{"formula": "La3ScS (lanthanum scandium sulfide)", "sg": "Pm-3m", "xc": "LDA", "volume [A^3/atom]": 32.1}
{"formula": "Ra2YMoO6 (radium yttrium molybdenum oxide)", "sg": "Fm-3m", "xc": "PBEsol+U", "volume [A^3/atom]": 14.9}
{"formula": "Ba4SbTe2Cl", "sg": "I4/mmm", "xc": "PBEsol", "volume [A^3/atom]": 40.4}
{"formula": "Sc3GaAlN5", "sg": "R3m", "case": "+1.5% uniaxial strain along [0001]", "xc": "PBEsol", "volume [A^3/atom]": 13.0}
{"formula": "YAu2Si2 (yttrium gold silicide)", "sg": "I4/mmm", "xc": "LDA", "volume [A^3/atom]": 17.7}
{"formula": "Cu2NiSiSe2Te2", "sg": "C2", "xc": "PBEsol", "volume [A^3/atom]": 21.9}
{"formula": "wolframite-type scandium niobate", "sg": "P2/c", "case": "ε_[001] = +1%, uniaxial", "xc": "r2SCAN+SOC", "volume [A^3/atom]": 11.7}
{"formula": "VMo2CrO6 (vanadium molybdenum chromium oxide)", "sg": "R3", "xc": "r2SCAN", "remark": "doubtful: the cells may be in different spin or electronic states, so their differences needn't come from the stated change", "volume [A^3/atom]": 9.8}